{"formula": "Ac1 F1 Te1", "sg": "P4/nmm, No. 129", "xc": "r2SCAN+rVV10", "total magnetic moment per atom [μB/atom]": 0.00}
{"formula": "Br2 I2 Si5 Te8", "sg": "P1, No. 1", "xc": "r2SCAN+D4", "total magnetic moment per atom [μB/atom]": 0.00}
{"formula": "B2 Be2 O5", "sg": "Cmc21, No. 36", "xc": "r2SCAN", "total magnetic moment per atom [μB/atom]": 0.00}
{"formula": "Pb1 S1", "sg": "R3, No. 146", "xc": "PBE", "total magnetic moment per atom [μB/atom]": 0.00}